DFT results

When monoclinic SiGe [Cm] is calculated with CHGNet 0.3.0 (machine-learned potential), the mean atomic volume is 22.1 Å³ per atom.